{"formula": "V2O5", "sg": "P4/n", "case": "wavelength: 248, thickness: 2000, diameter: 80, bias: 5, gap: HSE06, bands: semilocal", "xc": "a photodiode's simulation (drift-diffusion, with HSE06's gap and AMSET on r2SCAN's bands)", "quantum efficiency at 248 nm [%]": 100}
{"formula": "tetragonal Bi12GeO20", "sg": "I-4", "case": "wavelength: 248, thickness: 2000, diameter: 50, bias: 3, gap: HSE06, bands: semilocal, permittivity: 40", "xc": "a photodiode's simulation (drift-diffusion from r2SCAN and HSE06, with an input set by hand)", "remark": "with an input set by hand", "quantum efficiency at 248 nm [%]": 100}